Calculations on L12 Pt₃Fe in Pm3̄m with WC (remark: not the ground state) yield a calculated bandgap of 0.00 eV.
Calculations on FeCoYSi₂ in I4̄m2 with HSE06 yield a calculated bandgap of 0.00 eV.
With HISS, we obtain for CsScO2 in R-3m a calculated bandgap of 4.29 eV.
With r2SCAN+SOC, we obtain for Ir₆FeCr in Pmma (superlattice with a 2 + 2 repeat) (remark: not the ground state) a calculated bandgap of 0.00 eV.
Calculations on Sn2Bi2Te3Se3 in P-1 (2 + 2 superlattice) with HSE06 yield a calculated bandgap of 0.00 eV.
Calculations on ZrSnS2Te2 in Cm with vdW-DF2 yield a calculated bandgap of 0.00 eV.
With HSE06, we obtain for ordered GaSb₀.₅As₀.₅ in P3m1 (superlattice with a 3 + 3 repeat) a calculated bandgap of 0.00 eV. When GaSb0.5As0.5 (alloy, F-43m) is measured, the band gap is 0.81 eV.
Calculations on Mg2Zn2SSe3 in Fmm2 (3 + 3 superlattice) with PBEsol yield a calculated bandgap of 1.85 eV.
Calculations on CdSiAsP in P4̄ (superlattice with a 2 + 2 repeat) with HSE06 yield a calculated bandgap of 1.92 eV.
Calculations on ordered KBr₀.₅Cl₀.₅ in P4/nmm (superlattice with a 2 + 2 repeat) with GW (G0W0 from HSE06) yield a calculated bandgap of 7.66 eV.
With evGW@r2SCAN, we obtain for chalcopyrite ZnGeAs₂ a calculated bandgap of 1.14 eV. Experiment gives it a band gap of 1.15 eV (chalcopyrite, at Γ).
Calculations on CdHgS2 in P4/mmm (3 + 3 superlattice) with HSE06 yield a calculated bandgap of 0.00 eV.
With evGW0@PBEsol, we obtain for MgCd₂Se₂Te in Imm2 a calculated bandgap of 1.76 eV.
With PBEsol, we obtain for BaHI in P4/nmm a calculated bandgap of 2.42 eV.
Calculations on TlLiBr₂Cl₂ in P2₁/m (superlattice with a 2 + 2 repeat) with HSE06+D3(BJ) yield a calculated bandgap of 2.51 eV.
Calculations on SnNiLaGe in Cmcm with LDA yield a calculated bandgap of 0.00 eV.
With GW (G0W0 from HSE06), we obtain for Cd4MgHgSe4Te2 in Pmn21 (2 + 2 superlattice) a calculated bandgap of 1.42 eV.
With HSE06, we obtain for WRuO₄ in P4̄2₁m (superlattice with a 2 + 2 repeat) a calculated bandgap of 0.89 eV.
Calculations on RhCoNb₆ in P4̄m2 (superlattice with a 2 + 2 repeat) with HSE06 yield a calculated bandgap of 0.00 eV.
With HSE06, we obtain for CoFeSc₄ in I422 a calculated bandgap of 0.00 eV.
With r2SCAN0, we obtain for ZrRb₂I₆ in Fm3̄m a calculated bandgap of 3.64 eV.
With SOGGA, we obtain for RhCoZr₄ in P4/nmm (superlattice with a 2 + 2 repeat) a calculated bandgap of 0.00 eV.
With PBEsol+SOC, we obtain for ordered GaP₀.₅As₀.₂₅Sb₀.₂₅ in I4̄ a calculated bandgap of 0.59 eV.
With PBEsol, we obtain for MnNiAl2 in P4/mmm a calculated bandgap of 0.00 eV.